Calculated properties

Within r2SCAN+U, ZnVO₃ (P1̄) is found to have a 1D u_rms(Zn) at 0 K of 0.044 Å, a 1D u_rms(V) at 0 K of 0.038 Å and a 1D u_rms(O) at 0 K of 0.054 Å.